When tetragonal SrRh₄Sb₂ (P4₂/mnm, tetragonal) is calculated with RPBE (remark: −0.03 eV on another face), the ΔE_N* − ΔE_O* (RPBE) is 0.172 eV.